Computed values

tetragonal N7Nb4Ta3 [I4/mmm], I4/mmm order with 19% unlike pairs / WC (remark: doubtful: it includes the strain energy of another functional's geometry) / total energy minus that of the I4/mmm configuration in which 57% of pairs are unlike: 13.87 meV atom⁻¹